## Y3Al3Mo2O12 [Ia-3d]
a learned potential, on a structure that the potential relaxed and DFT didn't results
equilibrium volume V0 from ML force field relaxation only (no DFT relaxation): 11.62 Å³/atom
MLFF formation energy E_form of the MLFF-optimised structure without DFT re-optimisation: -3.224 eV per atom
energy relative to competing phases from a machine-learning potential, on a geometry optimized with the potential but not with DFT: 98 meV per atom

## Ge4 Ni3 Pt1(102) [Pm], without spin polarization
r²SCAN results
surface energy per unit area: 1.42 J/m2

## Bi1 Ru1 S1(201) [P2_13]
r²SCAN results
surface energy per unit area: 0.79 J/m2

## WC-type molybdenum mononitride(10-10) [P-6m2]
the study of adsorption in HSE06+D4 (starting from r2SCAN's structures) results
HSE06-D4 adsorption energy of CO: -1.85 eV

## Mg25 Se27 Sn1 [I4mm]
r2SCAN+rVV10 results
bulk elastic modulus: 64 GPa

## Cs2 Mg2 O12 Rh1 Sb3 [P-1]
r2SCAN, with faces that a learned potential relaxed and DFT didn't results
5 nm particle formation energy from slabs optimized with a machine learning potential rather than DFT: -1.757 eV per atom

## Li8Ag31AuF40 [P1]
HSE results
calculated bandgap: 1.57 eV

## Bi1 Cs4 Nb1 O3 Rb1 [P2_1/c]
r2SCAN+rVV10 results
formation energy per atom: -1.58 eV per atom

## pyrochlore lutetium pyrogermanate [Fd-3m]
r²SCAN results
electronic contribution to the dielectric constant from r2SCAN: 4.09

## K1 Li5 Nb6 O12 [P31m]
r²SCAN results
average volume per atom: 10.2 Å³/atom

## Bi1 C6 Ca2 Hf4 Sc2 [P2/m]
a learned potential, on a structure that the potential relaxed and DFT didn't results
equilibrium volume V0 from ML force field relaxation only (no DFT relaxation): 16.54 Å³/atom
MLFF formation energy E_form of the MLFF-optimised structure without DFT re-optimisation: -0.724 eV per atom
energy relative to competing phases from a machine-learning potential, on a geometry optimized with the potential but not with DFT: 202 meV per atom

## zirconium nickel tin [Pnma]
r²SCAN results
net magnetization: 0.17 μB per atom

## Cs2ZnHfS4 [Fddd]
r²SCAN results
density: 4.02 g/cm³
decomposition energy ΔEd (compound minus competing phases): 39 meV per atom
atomisation energy per atom: 4.16 eV per atom

## Pt2 Re1 Ta4(20-1) [P2_1/m]
r²SCAN results
surface energy per unit area: 2.43 J/m2

## NaAgMgSiO4 [Pc]
r²SCAN results
bulk elastic modulus: 95 GPa

## ordered Rb0.5Na0.5Tl3Sr6O8 [P3m1]
r2SCAN+rVV10 results
density: 6.37 g/cm³
atomisation energy per atom: 4.69 eV per atom

## Ca2 In1 Rh2 [C2/c]
r²SCAN results
net magnetization: 0.00 μB per atom

## Cs2SnTeSe2 [C2/m], (11-1) surface
r²SCAN results
ionisation energy: 4.55 eV

## As5 Fe4 Te3(100) [P1]
r²SCAN results
remark: may be polar
surface energy per unit area: 0.66 J/m2

## K2Ge(PO4)2 [P-3]
r2SCAN+rVV10 results
formation energy per atom: -2.36 eV per atom

## C6 Cs1 [P6/mmm]
r²SCAN results
net magnetization: 0.00 μB per atom

## Ba4 Sb2 Te1 [Cc]
r2SCAN+rVV10 results
formation energy per atom: -1.58 eV per atom

## Au1 Bi4 Te3 [R-3m]
r2SCAN+rVV10 results
bulk elastic modulus: 42 GPa

## Cu2 Ge3 I12 Zn2 [C2/m]
r2SCAN+rVV10 results
shear modulus: 11 GPa
Young's modulus of elasticity: 27 GPa